formula; space group; case; theory; remark; result
β-Ga2O3; C2/m; Ca on Ga's site next to a vacancy of Ga, in its lowest form at each charge; DD-r2SCAN; not checked against measurements; "relaxation volume of the defect with charge -1, electron chemical potential at the VBM 10.7 Å3; relaxation volume (charge state -1, electron reservoir at the CBM) 3.6 Å3"
rutile-structured TiO2 with 2 yttrium substituted for titanium and 1 missing oxygen atom per 8 formula units; -; lowest arrangement found, (110) film clamped to the lattice of SnO2, space group Imm2, the ideal rutile cell's axes a ≤ b; LDA; "not checked against measurements; for one orientation of the dopants; the film keeps a shear from its dopants' order"; "cell parameter a 4.675 Å; lattice parameter b 4.675 Å; lattice constant c 3.197 Å"